Sc2AsTe2 (R-3m) | rev-vdW-DF2 | volume 25.7 A^3/atom